Within PET-OMat-S (machine-learned potential), MgZnPN3 in Cm (1 + 1 superlattice) is found to have a Debye temperature Θ$_D$ from the average sound velocity of 702.4 K.

Within r2SCAN, Nb$_5$Mn in Cmmm is found to have a lattice parameter a of 4.638 angstrom, a cell length b of 13.49 angstrom, a unit-cell parameter c of 3.209 angstrom, a density of 8.593 g cm⁻³, an avg. NN distance r$_{NN}$ of 2.699 angstrom and an average distance d$_{avg}$ from Nb to the 14 nearest atoms of 2.985 angstrom.

MoAs in I41md was studied in PBEsol, where its density of electronic states g(E) within roughly 0.4 eV on either side of the Fermi level equals 0.655 states/eV per atom, its isotropic shear modulus μ (Hill approximation) equals 91.37 GPa, its VRH-averaged elastic modulus E equals 238.5 GPa, its elastic stiffness c11 equals 323.7 GPa, its elastic stiffness c12 equals 170.0 GPa and its elastic stiffness c13 equals 151.2 GPa.

Hf$_4$Co$_2$NiPd in Pmm2 (m/n superlattice, m = 1, n = 1) was studied in r2SCAN, where its formation enthalpy equals -0.4 eV/atom.

Within OFR2, MgCdZnHgSe$_4$ in Pmm2 (m/n superlattice, m = 1, n = 1) is found to have a reciprocal of the direction-averaged inverse hole effective mass of 0.243 m_e.

Cu2C2N2SeS in Pc (2 + 2 superlattice) was studied in HSE06, where its formation enthalpy equals 0.2 eV/atom.

SiGe3C in Imm2 was studied in rSCAN (remark: doubtful: it includes the strain energy of another functional's geometry), where its formation enthalpy equals 0.4 eV/atom.

Within r2SCAN, Zr$_2$InN in R$\bar{3}$m is found to have a formation enthalpy of -1.2 eV/atom.

CaYSeS in P4mm (m/n superlattice, m = 2, n = 2) was studied in HSE06, where its average volume per atom equals 23 Å³/atom.

Y$_4$C$_2$SeS in R3m (m/n superlattice, m = 1, n = 1) was studied in SCAN, where its average electron effective mass equals 0.29 m_e.

Within r2SCAN, BaCaSi4 in P6/mmm (1 + 1 superlattice) is found to have a density of 3.549 g cm⁻³, an avg. NN distance r$_{NN}$ of 2.679 angstrom, a lattice parameter a of 4.073 angstrom, a unit-cell parameter c of 9.439 angstrom, an average distance d$_{avg}$ from Ba to the 12 nearest atoms of 3.467 angstrom and an average distance d$_{avg}$ from Ca to the 12 nearest atoms of 3.201 angstrom.

Within vdW-DF2, trigonal ordered SnZnTe0.5S0.5Se in P3m1 (periodic 2/2 multilayer) is found to have a density of electronic states g(E) within roughly 0.4 eV on either side of the Fermi level of 0.108 states/eV per atom.

Sc$_2$BiSb in P3m1 (m/n superlattice, m = 2, n = 2) was studied in vdW-DF-cx, where its density of electronic states g(E) within roughly 0.4 eV on either side of the Fermi level equals 0.267 states/eV per atom.

Within AM05, Ga4P2SbAs in Pm (2 + 2 superlattice) (remark: doubtful: the gap is so narrow that the bands may be inverted) is found to have an average electron effective mass of 0.06 m_e.

rutile niobium(IV) oxide was studied in LDA, where its density of electronic states g(E) within roughly 0.4 eV on either side of the Fermi level equals 0.479 states/eV per atom.

Sc$_4$Os$_3$Ru$_3$Co$_2$ in R$\bar{3}$m (m/n superlattice, m = 1, n = 1) was studied in HSE06, where its calculated band gap E$_g$ equals 0.0 eV.